{"compound": "WCrZn2O6", "space_group": "#14", "method": "r2SCAN+U", "mean spins with what they induce (Cr) [μB]": 3, "mean spins with what they induce (W) [μB]": 1}
{"compound": "BiSnPt2Sr", "space_group": "#11", "method": "r2SCAN+rVV10", "volume [Å³ per atom]": 24.1}
{"compound": "AuRb5I4", "space_group": "#139", "method": "r2SCAN+rVV10", "distance to the next valence band [eV]": 0.59}
{"compound": "Ba12FeSi3S20", "space_group": "Pm", "method": "r2SCAN+rVV10", "mean Bader charge (Ba) [e]": 1.50, "mean Bader charge (Fe) [e]": 1.12, "mean Bader charge (Si) [e]": 2.73, "mean Bader charge (S) [e]": -1.36}
{"compound": "AuAg5", "space_group": "#189", "method": "DFT-r2SCAN", "states at the Fermi level per eV per atom of its element (Ag 4d)": 0.040, "states at the Fermi level per eV per atom of its element (Au 5d)": 0.067}
{"compound": "Sm3TbP4O16", "space_group": "#8", "method": "r2SCAN shifted to the HSE06 gap", "refractive index at 589 nm (at 41° from c)": 1.72, "refractive index at 589 nm (along b)": 1.72, "refractive index at 589 nm (at 49° from a)": 1.81}
{"compound": "Ga3Ni2Ca4", "space_group": "#12", "method": "DFT-r2SCAN", "resistivity times mean free path along worst axis [×10⁻¹⁶ Ω m²]": 31.4}
{"compound": "IrTaCa", "space_group": "#129", "method": "DFT-r2SCAN", "shear modulus [GPa]": 37.9, "Young's modulus [GPa]": 99.4, "Poisson ratio": 0.31, "density [g/cm³]": 9.75, "hydrostatic bulk modulus [GPa]": 81.6, "universal anisotropy index": 0.54}
{"compound": "FeP4", "space_group": "P21/c", "method": "DFT-r2SCAN", "mean Bader charge (Fe) [e]": 0.43, "mean Bader charge (P) [e]": -0.11}
{"compound": "CrPO2", "space_group": "#13", "method": "r2SCAN+U", "net magnetic moment [μB per atom]": 0.00}
{"compound": "MnNi3Se8", "space_group": "#166", "method": "r2SCAN+rVV10", "largest spin moment within a sphere [μB]": 3.07}
{"compound": "C13H12ClNO3S", "space_group": "#2", "method": "r2SCAN+rVV10", "distance to the next valence band [eV]": 0.05}